We ran PET-OMAD-S (machine-learned potential) on rhombohedral Sc₄In₃N₇ [R3̄m] (+2% biaxial strain parallel to (0001), zero out-of-plane strain) and found that its elastic strain energy is 13.26 meV/atom and its mean in-plane stress σ_∥ (positive = tensile) is 8.650 GPa.